1. Al3BaIr [#221]: r2SCAN meta-GGA Im ε_inter at ħω = 0.5 eV 20, Im ε_inter at ħω = 0.75 eV 16, Im ε_inter at ħω = 1 eV 13, Im ε_inter at ħω = 1.25 eV 11, Im ε_inter at ħω = 1.5 eV 9.5, Im ε_inter at ħω = 2 eV 12
2. B7RhSc3 [#63]: r2SCAN meta-GGA Im ε_inter at ħω = 0.5 eV 39, Im ε_inter at ħω = 0.75 eV 35, Im ε_inter at ħω = 1 eV 25, Im ε_inter at ħω = 1.25 eV 16, Im ε_inter at ħω = 1.5 eV 13, Im ε_inter at ħω = 2 eV 16
3. Ag6Se2F [C2/m]: r2SCAN meta-GGA Im ε_inter at ħω = 3 eV 10, Im ε_inter at ħω = 5 eV 6.4
4. Rh2Sn3Zr3 [#189]: r2SCAN meta-GGA Im ε_inter at ħω = 3 eV 19, Im ε_inter at ħω = 5 eV 9.5
5. AsU [#221]: r2SCAN meta-GGA Im ε_inter at ħω = 0.5 eV 32, Im ε_inter at ħω = 0.75 eV 22, Im ε_inter at ħω = 1 eV 22, Im ε_inter at ħω = 1.25 eV 22, Im ε_inter at ħω = 1.5 eV 22, Im ε_inter at ħω = 2 eV 22
6. Mg5NiY [#63]: r2SCAN meta-GGA Im ε_inter at ħω = 3 eV 7.6, Im ε_inter at ħω = 5 eV 2.4
7. AgGe4La2Pt3 [#115]: r2SCAN meta-GGA Im ε_inter at ħω = 3 eV 9.0, Im ε_inter at ħω = 5 eV 8.2
8. InMg14Sn [#123]: r2SCAN meta-GGA Im ε_inter at ħω = 3 eV 4.5, Im ε_inter at ħω = 5 eV 0.90
9. Ir2Mg2RhSnY3 [#38]: r2SCAN meta-GGA Im ε_inter at ħω = 3 eV 14, Im ε_inter at ħω = 5 eV 7.0
10. Ba2AgAu2 [Immm]: r2SCAN meta-GGA Im ε_inter at ħω = 0.5 eV 31, Im ε_inter at ħω = 0.75 eV 24, Im ε_inter at ħω = 1 eV 22, Im ε_inter at ħω = 1.25 eV 19, Im ε_inter at ħω = 1.5 eV 20, Im ε_inter at ħω = 2 eV 11
11. CaIn3Sn2 [Cmmm]: r2SCAN meta-GGA Im ε_inter at ħω = 3 eV 6.7, Im ε_inter at ħω = 5 eV 3.0
12. AlNi7P2Sb2 [#139]: r2SCAN meta-GGA Im ε_inter at ħω = 3 eV 11, Im ε_inter at ħω = 5 eV 6.7
13. CrTiV [#107]: r2SCAN meta-GGA Im ε_inter at ħω = 3 eV 24, Im ε_inter at ħω = 5 eV 8.7
14. As4Pt4Sr3 [#71]: r2SCAN meta-GGA Im ε_inter at ħω = 3 eV 7.2, Im ε_inter at ħω = 5 eV 5.9
15. LiPa2Pt3 [C2/m]: r2SCAN meta-GGA Im ε_inter at ħω = 0.5 eV 61, Im ε_inter at ħω = 0.75 eV 43, Im ε_inter at ħω = 1 eV 38, Im ε_inter at ħω = 1.25 eV 30, Im ε_inter at ħω = 1.5 eV 24, Im ε_inter at ħω = 2 eV 20
16. Si2TaTi2 [#127]: r2SCAN meta-GGA Im ε_inter at ħω = 0.5 eV 59, Im ε_inter at ħω = 0.75 eV 33, Im ε_inter at ħω = 1 eV 34, Im ε_inter at ħω = 1.25 eV 31, Im ε_inter at ħω = 1.5 eV 25, Im ε_inter at ħω = 2 eV 18
17. Ga3Rh2 [#139]: r2SCAN meta-GGA Im ε_inter at ħω = 3 eV 16, Im ε_inter at ħω = 5 eV 14
18. AcOs2Si2 [#139]: r2SCAN meta-GGA Im ε_inter at ħω = 3 eV 10, Im ε_inter at ħω = 5 eV 9.8
19. RhS2Br12 [R-3m]: r2SCAN+rVV10 Im ε_inter at ħω = 3 eV 10, Im ε_inter at ħω = 5 eV 4.4
20. OPdSc2Y [#123]: r2SCAN meta-GGA Im ε_inter at ħω = 0.5 eV 45, Im ε_inter at ħω = 0.75 eV 29, Im ε_inter at ħω = 1 eV 21, Im ε_inter at ħω = 1.25 eV 17, Im ε_inter at ħω = 1.5 eV 15, Im ε_inter at ħω = 2 eV 13
21. Ru3TaY2 [#65]: r2SCAN meta-GGA Im ε_inter at ħω = 3 eV 18, Im ε_inter at ħω = 5 eV 12
22. Cu4P2Rb [#166]: r2SCAN meta-GGA Im ε_inter at ħω = 3 eV 10, Im ε_inter at ħω = 5 eV 6.1
23. Al6RhSr [#123]: r2SCAN meta-GGA Im ε_inter at ħω = 3 eV 13, Im ε_inter at ħω = 5 eV 5.9
24. Ag2Mg2Sr [#139]: r2SCAN meta-GGA Im ε_inter at ħω = 0.5 eV 52, Im ε_inter at ħω = 0.75 eV 55, Im ε_inter at ħω = 1 eV 38, Im ε_inter at ħω = 1.25 eV 29, Im ε_inter at ħω = 1.5 eV 17, Im ε_inter at ħω = 2 eV 6.7